DFT results

At the r2SCAN level, RbZnGaAs2 [I-4m2] shows a ρ of 4.94 g/cm³, an energy above the convex hull of competing phases of 28 meV atom⁻¹ and an E_coh of 2.66 eV per atom.

At the r²SCAN+D4 level, Li2YBiI6 [P21/m] shows a net magnetization of 0.00 μ_B/atom.

According to HSE06, Cs4Cr6S7 [Amm2] has an Eg (HSE06) of 1.08 eV.

According to r²SCAN+rVV10, Ba3Al2C12 [P-6m2] has a formation energy of -0.18 eV per atom.

According to r2SCAN, K3W4O12 [P4/mmm] has a net magnetization of 0.00 μ_B/atom.

At the PBE level, Li5Cu2O4(O2)2 [Pm] shows a net magnetization of 0.07 μ_B/atom.

According to r²SCAN+rVV10, Na3TaSe4 [Pmn21] has a net magnetization of 0.00 μ_B/atom.

According to PBE, Ta2BeB [Amm2] has a formation energy of -0.59 eV per atom.

At the r2SCAN level, CoP4 [P21/c] shows a volume of 14.3 Å3/atom.

According to r2SCAN, Zr5Tl3 [I4/mcm] has a net magnetization of 0.35 μ_B/atom.

At the r²SCANh level, Pb2ZrSnO6 [R3m] shows a formation energy of -2.15 eV per atom.

At the the RPA on formation and cohesion (on PBEsol's orbitals) level, TeO3 [R-3c] shows a RPA formation energy of -0.91 eV per atom and a cohesive energy in the random-phase approximation of 3.25 eV per atom. In experiments on TeO3 (R-3c), the formation enthalpy is -348 kJ/mol (298 K).